With r2SCAN+rVV10, we obtain for InAlO2 (R-3m) a bulk modulus B of 172 GPa.